First-principles data

Formula & Space group & Functional & Bulk modulus B [GPa] \\
\hline
NaCuZr$_{2}$F$_{11}$ (sodium copper zirconium fluoride) & P$\bar{1}$ & r2SCAN+U & 39 \\
stannite Cu$_{2}$Se$_{4}$SnZn & - & r2SCAN+rVV10 & 68 \\
SrAg2In2 & Pnma & DFT (r2SCAN) & 53 \\
C$_{3}$NSc$_{8}$ & R$\bar{3}$m & DFT (r2SCAN) & 94 \\
Fe$_{7}$Ga$_{6}$ intermetallic & R$\bar{3}$m & DFT (r2SCAN) & 128 \\
Y3Sn4 & Cmcm & DFT (r2SCAN) & 66 \\
MgRh3 & Imm2 & DFT (r2SCAN) & 203 \\
Gd$_{3}$Pt$_{5}$ intermetallic & P$\bar{6}$2m & r2SCAN+rVV10 & 140 \\
La2MgBi2 & I4/mmm & DFT (r2SCAN) & 49 \\
CoBe$_{3}$ intermetallic & I4/mmm & DFT (r2SCAN) & 163 \\
NaAg4F5 & I4/m & r2SCAN+rVV10 & 74 \\
Ca$_{3}$Cu$_{6}$Sn$_{5}$ intermetallic & Immm & r2SCAN+rVV10 & 75 \\